{"compound": "gaseous PtI4", "method": "r²SCAN-D4//PBE0-D3(BJ)", "remark": "the program warned about an electronic state; a species has a lower, rearranged form", "energy of the triplet relative to the singlet [kJ/mol]": 1.2}